Calculated properties

compound  symmetry  case  functional  workfunction [eV]
V₁₀Mo(100) surface  C2/m  5.3 Å slab  DFT (r2SCAN)  3.61
BaGaAl(100) surface  P4/nmm  8.9 Å slab  DFT-PBEsol  2.83
Y₅NiAu₄(101) surface  P4/mmm  13.8 Å slab  r2SCAN+rVV10  3.55
ScInAl₂N₄(010) surface  C2/m  4.6 Å slab  TM  4.22